Calculated properties

## Zr3Si3N8 (space group R-3m, no. 166)
rSCAN results
remark: doubtful: it includes the strain energy of another functional's geometry
E_f: -1.1 eV per atom

## Mg3ZnS2Se2 (space group I4/mmm, no. 139), uniaxial strain ∥ [100]: +1.5%
PBE results
calculated band gap E_g: 0.2 eV

## cobalt nickel silicide (Co3NiSi8) (space group C2/m, no. 12), +3% biaxial strain parallel to (100)
r2SCAN results
volume per atom: 13 Å^3/atom

## intermetallic LaCeLi2Sn2 (space group P-6m2, no. 187), in the LaCeCu2Sn2 lattice
r2SCAN results
remark: doubtful
density of states within about 0.4 eV of the Fermi energy: 0.758 states/eV per atom
spin polarization around the Fermi energy: 71.79 %

## FeMn2O4 (space group Fd-3m), on the lattice of FeNi2O4
PBE results
mean nearest-neighbour distance: 1.917 Å
mean bond length between the Mn site and its 6 nearest neighbours: 1.945 Å

## Sn3SiGe4 (space group Cm), -2.25% uniaxial strain along [010]
LDA results
density of states within about 0.2 eV of the Fermi energy: 0.120 states/eV per atom

## V6PN2 (space group P-31m, no. 162), shear strain of +2.25% between the [11-20] and [1-100] directions
PBEsol results
density of states within about 0.2 eV of the Fermi energy: 0.728 states/eV per atom
elastic strain energy: 1.368 meV per atom
τ: 1.619 GPa

## TiO2 (space group P3221), +1.5% biaxial strain in the (0001) plane, other dimensions held
rigid-ion Morse (force field) results
elastic strain energy: 4.904 meV per atom
avg. in-plane stress (+ = tension): 2.672 GPa